Computed values

(V_O + N) complex near the interface of La-doped HfO2/SiO2 on Si(001), d = 0.2 Å into a-HfO2 from the first SiO2/HfO2 interface (interface 2) by HISS (remark: one site in one model; shallow levels aren't counted) → q(E_F = E_VBM), Si 0.00 e, stable defect charge at the n-type limit of the Si gap (E_F = E_CBM) -1 e